DFT results

Ga2NP (P3m1), at 2.5 GPa by PBEsol -> lattice constant a 3.475 Å, lattice constant c 5.808 Å, density 5.043 g/cm³, mean distance to the nearest neighbour 2.051 Å, shortest distance from N to its first shell of neighbours 1.945 Å, longest distance from N to its first shell of neighbours 2.076 Å
Ga5Al2P2As5 (R3m, no. 160), +1.5% uniaxial strain along [1-100] by PET-MAD-S 1.6+D3(BJ) (machine-learned potential) -> volume 21.9 Å³/atom
TiVO4 (P21/m, no. 11), -3% biaxial strain in the (100) plane by PBE (remark: doubtful: the gap is so narrow that the bands may be inverted) -> hole mass (harmonic mean over directions) 4.367 m_e
RuWTi2O8 (Cm, no. 8) by PBE (remark: doubtful: it includes the strain energy of another functional's geometry) -> formation energy -2.24 eV/atom
SbAsF6 (Pm, no. 6), +3.6% shear strain between [100] and [010] by PBE+D3(BJ) -> mean distance to the nearest neighbour 1.880 Å, shortest distance from F to its first shell of neighbours 1.784 Å
MnNi4 (I4/mmm) by PET-OMat-S (machine-learned potential) -> volume 10.8 Å³/atom
Mg4CdZnO6 (P-3m1, no. 164), +1% uniaxial strain along [11-20] by PBEsol -> mean transverse strain -0.240 %
CdZn5S6 (P3m1, no. 156), +3% biaxial strain in the (0001) plane by Stillinger-Weber (force field) -> volume 21.2 Å³/atom